First-principles data

AuHfNi₂Zr (No. 65), +2% biaxial strain parallel to (001)
functional: LDA
calculated band gap: 0.00 eV

AgInSe₂ (No. 166)
functional: PBEsol+D3(BJ)
remark: doubtful: it includes the strain energy of another functional's geometry
formation energy: -0.31 eV per atom
measured: AgInSe2 (I-42d): formation enthalpy = -241.8 kJ/mol

Ba₄Sb₅Sn₂ (No. 10)
functional: r2SCAN
calculated band gap: 0.00 eV

Ga₂SSe₂ (No. 12)
functional: PBEsol
formation energy: -0.47 eV per atom

C₂₀H₁₇N₃O₃ (No. 1)
functional: TPSS
calculated band gap: 2.86 eV

Lu₅OSe₄ (No. 139)
functional: SevenNet-l3i5 (machine-learned potential)
formation energy: -1.71 eV per atom

Cu₂Ta (No. 139)
functional: HSEsol
calculated band gap: 0.00 eV

Lu2SnSe (R-3m)
functional: HSE06
density of states within about 0.2 eV of the Fermi level: 0.203 states/eV per atom
mean Fermi velocity: 6.225 10⁵ m/s
shear modulus (Hill average): 33.13 GPa
Young's modulus (Hill average): 83.56 GPa
elastic constant C11: 88.29 GPa
elastic constant C12: 38.08 GPa